{"compound": "PTlF₆", "space_group": "R3̄", "method": "optB88-vdW", "remark": "doubtful", "electron effective mass m* [m_e]": 0.65}
{"compound": "MoTe₂F", "space_group": "R3̄m", "method": "MS-B86bl", "density of states within about 0.2 eV of the Fermi energy [states/eV per atom]": 0.577, "average Fermi velocity [10⁵ m/s]": 3.844}
{"compound": "BaNb₅O₈", "space_group": "P4/m", "method": "r²SCAN+D3(BJ)", "density of states within about 0.4 eV of the Fermi energy [states/eV per atom]": 0.164}
{"compound": "Y₃PdCd₂", "space_group": "P3̄m1", "method": "rev-vdW-DF2", "density of states within about 0.2 eV of the Fermi energy [states/eV per atom]": 0.634}
{"compound": "Ta₈Sn", "space_group": "I4/mmm", "method": "HISS", "volume per atom [Å^3/atom]": 18.4}
{"compound": "Ga₆Se₃S₂", "space_group": "R3̄m", "method": "DFT (r2SCAN)", "density ρ [g/cc]": 5.231, "mean nearest-neighbour (NN) spacing [angstrom]": 2.613, "unit-cell parameter a [angstrom]": 3.762, "lattice constant c [angstrom]": 55.90, "average Ga-site bond length (first coordination sphere) [angstrom]": 2.761}
{"compound": "Ru₅CuAl₆", "space_group": "Cmmm", "method": "PET-OMat-S (machine-learned potential)", "volume per atom [Å^3/atom]": 13.5}
{"compound": "Y2Ru2O7", "space_group": "Fd-3m", "system": "-2% biaxial strain in the (001) plane", "method": "DFT (PBEsol)", "calculated bandgap energy [eV]": 0.00}
{"compound": "AlN", "space_group": "Fm-3m", "system": "+0.75% uniaxial strain along [001]", "method": "MN12-L", "electron effective mass m* [m_e]": 0.36}
{"compound": "GaAlSb₂", "space_group": "P3m1", "method": "evGW0@r²SCAN", "calculated lowest direct bandgap [eV]": 1.105}
{"compound": "Co₂AgCu", "space_group": "P4mm", "method": "EAM (force field)", "volume per atom [Å^3/atom]": 13.1}
{"compound": "C₁₀H₁₀F₆ClN₂P", "space_group": "C2/m", "system": "+3% shear strain between [100] and [010]", "method": "HSE06+D3", "hole effective mass (harmonic mean over directions) [m_e]": 7.210, "strain energy [meV/atom]": 0.117, "shear stress [GPa]": 0.038}
{"compound": "NbCu7", "space_group": "Fm-3m", "system": "+0.8% biaxial strain in the (001) plane", "method": "SevenNet-0 (machine-learned potential)", "strain energy [meV/atom]": 0.329, "half-trace of the in-plane stress tensor (compression negative) [GPa]": 0.482}
{"compound": "Cs4Au2PAs", "space_group": "Amm2", "method": "hybrid DFT (HSE06)", "incompressibility [GPa]": 17}
{"compound": "SrPb2Te3", "space_group": "P-3m1", "method": "DFT (PBEsol)", "volume per atom [Å^3/atom]": 34.4}
{"compound": "SrSiS₃", "space_group": "Pm3̄m", "method": "DFT (r2SCAN)", "unit-cell parameter a [angstrom]": 4.655, "density ρ [g/cc]": 3.487, "mean nearest-neighbour (NN) spacing [angstrom]": 2.520}
{"compound": "BaTaP₂", "space_group": "R3̄m", "method": "r²SCAN+SOC", "volume per atom [Å^3/atom]": 22.4}
{"compound": "Nb₃Mo₅", "space_group": "P4/mmm", "method": "PET-OMAD-S (machine-learned potential)", "polycrystalline shear modulus in the Voigt-Reuss-Hill approximation [GPa]": 76.24, "Hill-averaged Young's modulus [GPa]": 204.9, "elastic stiffness constant C11 [GPa]": 366.7, "elastic stiffness constant C12 [GPa]": 145.6, "elastic stiffness constant C13 [GPa]": 145.3, "elastic stiffness constant C33 [GPa]": 357.5}
{"compound": "HfPdSb", "space_group": "P6̄2m", "system": "+0.5% biaxial strain in the (0001) plane", "method": "LAK", "calculated bandgap energy [eV]": 0.00}
{"compound": "Mg₆STe₅", "space_group": "P3m1", "method": "DFT (PBEsol)", "volume per atom [Å^3/atom]": 31.4}
{"compound": "Ag2CuIn2", "space_group": "C2/m", "system": "+3% biaxial strain in the (010) plane, other dimensions held", "method": "PET-MAD-S 1.6 (machine-learned potential)", "strain energy [meV/atom]": 14.01, "half-trace of the in-plane stress tensor (compression negative) [GPa]": 3.692}
{"compound": "Sc₂RuRhCo₄C₂", "space_group": "I4/mmm", "method": "DFT (PBEsol)", "density of states within about 0.2 eV of the Fermi energy [states/eV per atom]": 0.595, "spin polarization near the Fermi level [%]": -31.02, "largest on-site spin moment [μB]": 0.215}
{"compound": "In₃AlNAs₃", "space_group": "P3m1", "method": "TM", "volume per atom [Å^3/atom]": 23.3}
{"compound": "TiNb₃Co₇Cu", "space_group": "R3m", "method": "AM05", "density of states within about 0.4 eV of the Fermi energy [states/eV per atom]": 1.394}
{"compound": "SrGeH₆", "space_group": "R3̄m", "method": "PET-MAD-S 1.6 (machine-learned potential)", "remark": "without LO-TO splitting", "top zone-centre optical mode [cm-1]": 1712}
{"compound": "YAlCO", "space_group": "P6₃mc", "method": "DFT (r2SCAN)", "electron effective mass m* [m_e]": 0.49}
{"compound": "NbZn₂Ge", "space_group": "P4/mmm", "method": "MS-B86bl", "volume per atom [Å^3/atom]": 15.2}
{"compound": "C₃H₅AuClN", "space_group": "P2₁/m", "system": "at 2 GPa", "method": "rVV10", "remark": "without LO-TO splitting", "top zone-centre optical mode [cm-1]": 3068}
{"compound": "Pt₂Pd₅", "space_group": "C2/m", "system": "+1% biaxial strain in the (001) plane", "method": "EAM (force field)", "strain energy [meV/atom]": 2.228, "half-trace of the in-plane stress tensor (compression negative) [GPa]": 2.380}
{"compound": "TaCo₄Cu", "space_group": "F4̄3m", "method": "DFT (PBEsol)", "enthalpy of formation [eV per atom]": -0.10}
{"compound": "Cd2Zn3Se5", "space_group": "I-4m2", "system": "+1.2% biaxial strain in the (001) plane", "method": "hybrid DFT (HSE06)", "unit-cell parameter a [angstrom]": 4.188, "lattice constant c [angstrom]": 29.19, "density ρ [g/cc]": 5.292, "mean nearest-neighbour (NN) spacing [angstrom]": 2.539, "shortest Zn–X distance (X in the first shell) [angstrom]": 2.493, "first-shell Zn bond distance (max.) [angstrom]": 2.497}
{"compound": "Fr₂CuCl₅", "space_group": "P4/mmm", "system": "+1.5% biaxial strain in the (001) plane, other dimensions held", "method": "DFT (PBEsol)", "remark": "doubtful: the k-mesh, or the interpolation on it, may be too coarse", "largest on-site spin moment [μB]": 0.292}